* InFe2BiO6 (R3), temperature: 600 K: r²SCAN+U frequency below which heat is carried (50%) 44 cm-1, frequency below which heat is carried (90%) 188 cm-1
* Ba3Sc2O5S (P4/mmm), at 600 K: DFT-r2SCAN frequency below which heat is carried (50%) 84 cm-1, frequency below which heat is carried (90%) 366 cm-1